DFT results

A self-trapped electron in Cd4TeSeS2 (space group I-42m) was studied in r2SCAN+rVV10 (remark: no self-trapped carrier was found), where its self-trapping energy E_ST equals 0.00 eV. A self-trapped electron in monoclinic gallium selenide (GaSe) (space group No. 12) was studied in r2SCAN+rVV10 (remark: no self-trapped carrier was found), where its self-trapping energy E_ST equals 0.00 eV. Within r2SCAN+rVV10, a self-trapped electron in monoclinic potassium hexaiodotellurate (K2TeI6) (space group No. 14) is found to have a self-trapping energy E_ST of 0.26 eV, an E_c − E_t of 0.94 eV and a distortion energy E_dist of 0.68 eV. A self-trapped hole in zircon-type cerium(IV) silicate was studied in r²SCAN, where its self-trapping energy E_ST equals 0.19 eV, its height of the level above the top of the valence band equals 0.70 eV and its distortion energy E_dist equals 0.51 eV.